hexagonal HfB2, at 12 GPa
functional: PBEsol
lowest optical phonon at the zone centre (negative if imaginary): 477.8 cm⁻¹

Ca3 Fe2 P4 Zn2 (C2/m, #12)
functional: PBE
energy of formation: -0.63 eV per atom

Lu1 Mn5 Sn1 (Pnma, #62)
functional: PBE
volume: 15.1 Å³ per atom

Al1 Ga1 N4 Sc2 (P3m1, #156)
functional: PBEsol
mean electron mass: 0.29 electron masses